Calculated properties

TaVGe (I4/mmm); SCAN; near-Fermi-level density of states (DOS, window half-width ≈ 0.2 eV) 0.567 states/eV per atom